Computed values

compound	case	functional	²⁵Mg quadrupolar coupling constant CQ [MHz]	∫(ρ↑ − ρ↓) dV over the atom's Voronoi cell [electrons]
B1 magnesia	Li_Mg-B_Mg complex, charge -1, spin 1/2, about Cs symmetry, nucleus: Mg with 6 O at 2.04 to 2.14 Å and 1 B at 2.51 Å, 2.51 Å from the atom with the most spin, mean of 2 alike	PBEsol on HSE06 geometries	-1.28	0.009